Calculated properties

Compound & Symmetry & System & Theory & Remark & Result \\
\hline
L12 Rh3Hf & - & - & DFT (r2SCAN) & - & bulk modulus 240 GPa \\
orthorhombic (CH4)(S8) & Imm2, No. 44 & - & r2SCAN+rVV10 & - & calculated density 1.70 g/cm^3; E_hull (compound itself excluded from the hull) 22 meV atom⁻¹; atomisation energy per atom 3.28 eV atom⁻¹ \\
tetragonal ThRhBi2Ag20F32 & I-42m, No. 121 & - & DFT (r2SCAN) & the magnetic order is undecided & largest site-resolved magnetic moment 2.26 Bohr magnetons; magnetization 0.04 T; ferromagnetic stabilization energy relative to the lowest competing magnetic order 0.0 meV per magnetic atom \\
CuNbO3 & R3c & - & r2SCAN+U & - & calculated density 6.08 g/cm^3; E_hull (compound itself excluded from the hull) 53 meV atom⁻¹ \\
LaOBr & P4/nmm & (001) surface & DFT (r2SCAN) & - & surface energy per unit area 0.1 J/m2 \\
orthorhombic AlNbB & Cmcm, No. 63 & - & DFT (r2SCAN) & - & calculated density 5.73 g/cm^3; E_hull (compound itself excluded from the hull) 84 meV atom⁻¹; atomisation energy per atom 5.99 eV atom⁻¹; total density of states (TDOS) at EF 0.38 per eV per atom \\
Sm3Au3Sb4 & I-43d & - & DFT (r2SCAN) & 4f moments left out & magnetic moment per atom 0.0 μB/atom \\
cubic Mo3Ba4S7 & Fm-3m, No. 225 & - & DFT (r2SCAN) & - & heat of formation -1.6 eV atom⁻¹ \\
K3Cr2V2F13 & I4/mmm & - & DFT (r2SCAN) & the magnetic order is undecided & largest site-resolved magnetic moment 2.34 Bohr magnetons; magnetization 0.00 T; modulus of the electron spin polarization P(EF) 0.00 %; ferromagnetic stabilization energy relative to the lowest competing magnetic order -9 meV per magnetic atom \\
monoclinic V2PtZnO8 & C2/m, No. 12 & - & r2SCAN+U & - & magnetic moment per atom 0.0 μB/atom \\
tetragonal NiBi2O4 & P4/ncc, No. 130 & (112) face, no spin & r2SCAN+U & - & surface energy per unit area 0.7 J/m2 \\
rhombohedral CsTiO4H3 & R-3m, No. 166 & - & HSEsol & - & magnetic moment per atom 0.0 μB/atom \\